Simulation summary

We ran PBE+D3(BJ) on ordered In0.25Ga0.75Se0.75S0.25 (No. 156) (at 2 GPa) and found that its m_e* is 0.11 m₀. When LiSbO2 (No. 156) is calculated with r2SCAN+D3(BJ) (remark: doubtful: it relaxed to a cell whose proportions differ from the given one's by over 8%), the ΔE_f is -1.46 eV/atom.